DFT results

Task: estimate the HSE06 result for orthorhombic Ba2 O1 Se1 [Pnma, no. 62].
Answer: calculated band gap 2.98 eV

Q: What does HSE06 give for Na2LiCeI6 [R3]?
A: The calculated band gap is 4.17 eV.

Q: What does HSE06 give for cubic Ba1 Cu3 F12 Na4 [Im-3, no. 204]?
A: The calculated band gap is 5.49 eV.

Q: What does r2SCAN+rVV10 give for Cs2PO4 [P21/m]?
A: The calculated band gap is 0.15 eV.

Q: What does r2SCAN give for V2Ni5Ru [Pbam]?
A: The calculated band gap is 0.00 eV.

Task: estimate the HSE06 result for C18H13Br2Cl [C2].
Answer: calculated band gap 3.63 eV

Task: estimate the r2SCAN result for tetragonal La1 Sn6 Sr1 [P4/mmm, no. 123].
Answer: calculated band gap 0.00 eV

Task: estimate the r2SCAN+rVV10 result for monoclinic B1 Cl5 Y4 [C2/m, no. 12].
Answer: calculated band gap 0.00 eV

Task: estimate the r2SCAN result for monoclinic O8 Rb1 Rh4 [C2/m, no. 12].
Answer: calculated band gap 0.00 eV

Task: estimate the HSE06 result for tetragonal Bi2 Ca2 Cs1 Rb1 [P4mm, no. 99].
Answer: calculated band gap 1.54 eV

Q: What does HSE06 give for tetragonal Ba2 O6 Pr1 U1 [I4/m, no. 87] (remark: 4f levels left out)?
A: The calculated band gap is 3.89 eV.

Q: What does HSE06 give for orthorhombic Bi2 Ga1 Li1 Rb2 [Ibam, no. 72]?
A: The calculated band gap is 0.79 eV.

Q: What does HSE06 give for rhombohedral Ge1 Sb2 Sn1 [R-3m, no. 166]?
A: The calculated band gap is 0.00 eV.

Task: estimate the HSE06 result for triclinic C10H16N4O2 [P-1, no. 2].
Answer: calculated band gap 5.33 eV

Q: What does HSE06 give for monoclinic Ag2 Ba3 P4 [C2/m, no. 12]?
A: The calculated band gap is 0.00 eV.

Q: What does HSE06 give for triclinic C12H32S2Si4 [P-1, no. 2]?
A: The calculated band gap is 4.95 eV.

Q: What does HSE06 give for monoclinic C10H8N12O2Zn2 [C2/c, no. 15]?
A: The calculated band gap is 3.70 eV.

Q: What does HSE06 give for PbCuScSe3 [Cmcm]?
A: The calculated band gap is 1.54 eV.

Task: estimate the HSE06 result for Ca2YOsO6 [P21/c].
Answer: calculated band gap 2.37 eV

Q: What does HSE06 give for NiFeCrO4 spinel [P4_122, no. 91]?
A: The calculated band gap is 3.25 eV.

In experiments on InGaO3 (β-Ga2O3 type, C2/m), the band gap is 3.3 eV (approximate).
Q: What does HSE06 give for InGaO3 [R-3]?
A: The calculated band gap is 3.42 eV.

Q: What does HSE06 give for Y3ScS6 [R-3]?
A: The calculated band gap is 3.50 eV.

Task: estimate the r2SCAN result for monoclinic O11 Pr2 Te4 [C2/c, no. 15] (remark: 4f levels left out).
Answer: calculated band gap 3.84 eV

Q: What does HSE06 give for Na6TiBr8 [R-3m]?
A: The calculated band gap is 2.87 eV.

Q: What does r2SCAN give for rhombohedral Hf1 Nb3 O24 P6 [R3, no. 146]?
A: The calculated band gap is 0.13 eV.

Task: estimate the HSE06 result for rhombohedral Fe2 Ni3 O24 P6 V1 [R3, no. 146].
Answer: calculated band gap 0.00 eV

Task: estimate the HSE06 result for tetragonal Li5 S1 Sb1 [P4/mmm, no. 123].
Answer: calculated band gap 1.15 eV

Task: estimate the HSE06 result for Na6ZrO5 [I4mm].
Answer: calculated band gap 4.12 eV

Q: What does r2SCAN+rVV10 give for tetragonal Ag1 Ba2 N1 Pt1 [P4/mmm, no. 123]?
A: The calculated band gap is 0.00 eV.

Q: What does HSE06 give for orthorhombic As1 In1 Sr1 [Pnma, no. 62]?
A: The calculated band gap is 0.00 eV.

Task: estimate the HSE06 result for orthorhombic Bi3 O7 Ru1 [C222_1, no. 20].
Answer: calculated band gap 1.07 eV

Q: What does HSE06 give for trigonal Mo1 S2 Se4 W2 [P3m1, no. 156]?
A: The calculated band gap is 1.10 eV.